r2SCAN gives a neutral H interstitial in tetragonal SrNbO3 (30-atom supercell) a DOS near EF (about ±0.4 eV) of 0.239 states/eV per atom.
optPBE-vdW gives Rh substituting for Co in MnCo2Sn [Fm-3m] (1 in 16) (remark: doubtful: it includes the strain energy of another functional's geometry) a ΔE_sub of -0.47 eV.
MACE-MPA-0 (machine-learned potential) predicts that NiAuSnBi [P3m1] (remark: without LO-TO splitting) has a top zone-centre optical mode of 176 cm^-1.
r2SCAN gives a neutral Ba vacancy in Ba2Au [I4/mmm] (27-atom supercell) a DOS near EF (about ±0.4 eV) of 0.918 states/eV per atom.